Simulation summary

| Formula | Space group | Method | Remark | Mixing enthalpy with respect to Ibam ZnSiO₃ and Ibam MgSiO₃ [meV per atom] |
|---|---|---|---|---|
| MgZn3Si4O12 | C2 | PBE0 | doubtful: it includes the strain energy of another functional's geometry | -2.040 |